Calculated properties

[r2SCAN] monoclinic Cu3SrBa2F14 (space group C2/c): E_above_hull = 0.0 meV/atom, cohesive energy of the solid = 4.41 eV per atom, density ρ = 5.01 g cm⁻³
[r2SCAN] hexagonal GaBaSi (space group P63/mmc): unscreened Drude ħω_p = 3.45 eV, minimum unscreened ħω_p over polarizations = 2.23 eV, lowest plasmon energy ħω_pl = 11.34 eV, solar energy absorption of an opaque layer = 59 %, luminous transmittance of a 10 nm thick film = 30 %, width of the hyperbolic region = 0.20 eV
[r2SCAN] tetragonal Tc2LaNaO8 (space group I-4): effective density of states for holes at T = 300 K = 1e+21 cm⁻³, separation of the two highest valence bands in the VBM spin channel = 2.74 eV, splitting between the highest spin-up and highest spin-down valence states = 0.14 eV
[r2SCAN+rVV10] orthorhombic Sm2TlLiS4 (space group Cmcm) (remark: 4f levels left out): calculated minimum direct band gap = 1.97 eV, calculated E_g^SOC = 1.71 eV, calculated smallest direct gap including spin–orbit coupling (SOC) = 1.96 eV